DFT results

Compound, Space group, Case, Method, Remark, Result
InAl3As2Sb2(11-20), "R3m, No. 160", 10.6 Å slab, hybrid DFT (HSE06), -, ionization energy 5.34 eV
Cs2K2ZnSb2, "R-3m, No. 166", -, PBE0, -, theoretical widest gap near the Fermi level 2.147 eV; theoretical gap between filled and empty levels 2.147 eV
Ta3NbMo4, "P4/mmm, No. 123", "vanadium on the Nb site, 1/4 substitution", hybrid DFT (HSE06), -, density of states within about 0.4 eV of the Fermi level 0.624 states/eV per atom
CrMo3Fe16Rh4, P-43m, -, DFT (r2SCAN), doubtful, density of states within about 0.4 eV of the Fermi level 0.825 states/eV per atom; spin polarisation near the Fermi level -27.11 %; largest spin moment on one atom 3.183 μB; energy of mixing from CrFe4Rh and MoFe4Rh in the F-43m structure -3.290 meV/atom
Zn8S4Se3Te, "Pmm2, No. 25", "neutral Zn vacancy (VZn) (site 4 of 5), supercell of 32 atoms", RS-DDH, "doubtful: the moment doesn't fit the electron count, so bands are partly filled on this k-mesh", theoretical widest gap near the Fermi level 1.724 eV; theoretical gap between filled and empty levels 0.000 eV; net spin moment of the cell 1 μB; largest spin moment on one atom 0.309 μB
MgRh2Ni, "I-4m2, No. 119", "neutral Mg-on-Rh antisite (MgRh) (site 1 of 2), supercell of 32 atoms", DFT (r2SCAN), -, mean outward shift of the defect site's first shell of neighbours 0.048 Å; largest shift of a host atom 0.070 Å
Fe2Co2Ge, R-3m, "(0001) surface, 4.1 Å film", DFT-PBEsol, -, theoretical band gap 0.00 eV
Y3O4Cl, Cmcm, "neutral O vacancy (site 1 of 3), 32-atom cell", DFT (r2SCAN), -, mean outward shift of the defect site's first shell of neighbours 0.050 Å; largest shift of a host atom 0.104 Å
Ge3C, "R-3m, No. 166", -, DFT-PBEsol, -, bulk modulus 93 GPa
BeP2 (beryllium diphosphide), "P2_1/c, No. 14", "(100) facet, 7.9 Å slab", r2SCAN+D3(BJ)-ATM, -, electron affinity 3.93 eV
Fe2Pt3Al(010), "Cmmm, No. 65", 5.8 Å slab, DFT-PBEsol, -, surface energy 2.14 J/m2
HfZr3Se4Te4, "Cm, No. 8", -, r2SCAN+D3(BJ), -, formation energy -1.30 eV/atom
CsBr, P63/mmc, "(11-20) surface, 12.4 Å film", HSE12, -, electron affinity 1.07 eV
Sc4ZrAg5, "P4/mmm, No. 123", -, r2SCAN+D3(BJ)-ATM, -, density of states within about 0.2 eV of the Fermi level 0.879 states/eV per atom
Hf2ZrS4Te2, "C2/m, No. 12", "two-dimensional (2D) nanosheet, N = 2 layers", r2SCAN+SOC, -, electron affinity 4.97 eV
Sr2Cu4AsSb3, "P-4m2, No. 115", "neutral Cu vacancy (VCu) (site 3 of 3), supercell size: 30 atoms, reference: pure elements", DFT-PBEsol, -, formation energy 0.28 eV